Calculated properties

Q: What does transition-state theory on optB88-vdW//r2SCAN+rVV10 (no better than guessing on published processes) give for the initial uptake of methoxo(methyl)bis(methylcyclopentadienyl)hafnium with no inhibitor on uncovered Cu(111) versus amorphous Al$_2$O$_3$ with a surface density of 7.2 F per nm² (at 10 Pa precursor) (remark: r2SCAN+rVV10 missed its lab check on sticking probabilities; first steps on ideal surfaces, not a film's selectivity; one patch of a glass that a learned potential made; the limits are for a further step that takes 1 s or no time; the slab has a lower form; this approach missed its lab check on selectivity; uptake on Cu(111) may be too high; uptake on fluorinated Al2O3 is rough)?
A: The lower limit of log10 of the uptake rate on Cu(111) over that on fluorinated Al2O3 (150 °C) is -10.3, the lower limit of log10 of the uptake rate on Cu(111) over that on fluorinated Al2O3 (250 °C) is -9.7, the lower limit of log10 of the uptake rate on Cu(111) over that on fluorinated Al2O3 (350 °C) is -9.3, the upper limit of log10 of the uptake rate on Cu(111) over that on fluorinated Al2O3 (150 °C) is -2.1, the upper limit of log10 of the uptake rate on Cu(111) over that on fluorinated Al2O3 (250 °C) is -3.1 and the upper limit of log10 of the uptake rate on Cu(111) over that on fluorinated Al2O3 (350 °C) is 5.1.